Task: estimate the r2SCAN+U result for B16Bi8Fe7LaO48 (space group P-1).
Answer: bulk modulus B 132 GPa